compound, case, functional, remark, result
Cl + Ba system (two neutral atoms in free space), "lowest electronic state found, positive if the Ba end is positive", scalar-relativistic r2SCAN, -, dipole at 1.2 Å internuclear separation 1.37 D; dipole at 1.3 Å internuclear separation 1.31 D; dipole at 1.4 Å internuclear separation 0.14 D; dipole at 1.5 Å internuclear separation -2.08 D; dipole at 1.6 Å internuclear separation -1.29 D; dipole at 1.8 Å internuclear separation 0.28 D
gaseous HfH2F, name: fluorodihydridohafnium, ωB97M-V without VV10//ωB97X-D3(BJ), a structure keeps a stray imaginary mode, electric dipole moment 0.40 D
gaseous Rh(C2H5)ClI(PF3)2, -, ωB97X-D3(BJ), -, electric dipole moment 5.22 D
gaseous TiH4, name: titanium tetrahydride, ωB97M-V without VV10//ωB97X-D3(BJ), -, electric dipole moment 0.00 D
gaseous Al2(OSiMe3)2H4, "from the crystal with space group C2/c, 2 formula units per primitive cell", rev-vdW-DF2, -, electric dipole moment 0.09 D; mean r(Al–O) 1.860 angstrom
gaseous NbF4(NEt2), -, PBE0-D3(BJ), -, "molecular dipole moment 4.92 D; energy of the highest-lying occupied molecular orbital -7.93 eV; computed HOMO-LUMO separation 5.55 eV; zero-point energy (ZPE) 388.7 kJ/mol; molar entropy under standard conditions of pressure, 298 K 482 J/(mol K); strongest infrared absorption peak, harmonic wavenumber 660 1/cm"
Li + Ru system (two neutral atoms in free space), "lowest electronic state found, positive if the Ru end is positive", scalar-relativistic r2SCAN, -, dipole at 1.4 Å internuclear separation -0.01 D; dipole at 1.5 Å internuclear separation -2.48 D; dipole at 1.6 Å internuclear separation -2.41 D; dipole at 1.8 Å internuclear separation -2.98 D; dipole at 2 Å internuclear separation -3.25 D
gaseous FeI, -, PBE0-D3(BJ), a ground state's spin is unsure, "molecular dipole moment 4.43 D; energy of the highest-lying occupied molecular orbital -5.54 eV; computed HOMO-LUMO separation 2.39 eV; zero-point energy (ZPE) 1.5 kJ/mol; molar entropy under standard conditions of pressure, 298 K 268 J/(mol K); strongest infrared absorption peak, harmonic wavenumber 258 1/cm"